Calculated properties

We ran PBEsol on Zr4NbC4 (001) (I4/m, tetragonal) (thickness t = 9.3 Å) and found that its electronic DOS in a window of about ±0.2 eV centered on the Fermi energy is 0.417 states/eV per atom.
We ran r2SCAN+D3(BJ)-ATM on a neutral Zn-on-Ag antisite (11-fold site) in MgAg5Zn (P4/mmm) (28-atom cell, from the pure elements) and found that its E_form is 0.12 eV.
When Sn2PbSi3C4Ge2 (P1, triclinic) is calculated with MS2, the electronic DOS in a window of about ±0.4 eV centered on the Fermi energy is 0.184 states/eV per atom.
When Bi substituting for Ti (6-fold site) in Ti2Co (Fd-3m) (1 in 16) is calculated with LDA, the electronic DOS in a window of about ±0.4 eV centered on the Fermi energy is 1.172 states/eV per atom.
We ran HSE12s on SrAu4Sb (F-43m, cubic) and found that its electronic DOS in a window of about ±0.4 eV centered on the Fermi energy is 0.293 states/eV per atom.
We ran PBEsol on BeCd3TeSe3 (R3m) (remark: doubtful) and found that its average high-frequency dielectric constant is 7.885 and its directionally averaged long-wavelength refractive index is 2.808.
We ran WC on a neutral Ga vacancy in SrZn3Ga (I4mm) (25-atom cell) and found that its electronic DOS in a window of about ±0.4 eV centered on the Fermi energy is 0.438 states/eV per atom.
When NpB6 (neptunium hexaboride) (P4/mmm, tetragonal) is calculated with r²SCAN, the max. atomic spin moment ms is 3.920 μ_B.
We ran OFR2 on Ni2SnSb (P-6m2, hexagonal) and found that its electronic DOS in a window of about ±0.2 eV centered on the Fermi energy is 0.504 states/eV per atom and its mean Fermi velocity ⟨vF⟩ is 6.420 10⁵ m/s.
We ran OFR2 on Au2AgInSb (P3m1, trigonal) and found that its electronic DOS in a window of about ±0.4 eV centered on the Fermi energy is 0.385 states/eV per atom.
When Mg2ZnCdS4 (Cm, monoclinic) is calculated with PET-OMat-S (machine-learned potential), the bulk modulus K is 57 GPa.
When KNa2P (110) (Fm-3m, cubic) (thickness t = 5.1 Å) is calculated with vdW-DF-cx (remark: doubtful: it includes the strain energy of another functional's geometry), the specific surface energy is 0.37 J/m^2.